DFT results

HfZr3O8 (Amm2), +3.6% shear strain between [001] and [010] by DFT (PBEsol) → conduction-band effective mass 0.80 m0
AuPS4 (I-4) by HSE03 (remark: doubtful: the step to a band edge, which was taken from another method's bands, may not hold here) → calculated minimum direct energy gap 1.228 eV
ordered Ga0.75Al0.25As (Pmm2) by WC → calculated minimum direct energy gap 0.698 eV [lab value: Ga0.75Al0.25As (alloy, F-43m): band gap = 1.81 eV (film, 300 K, direct, reflectivity)]
Ta6WC7 (C2/m) by MACE-MPA-0 (machine-learned potential) → heat of formation -0.5 eV atom⁻¹